With r2SCAN, we obtain for the (010) surface of Be2CdSe3 [Fdd2] (11.6 Å film) an electron affinity χ of 3.1 eV.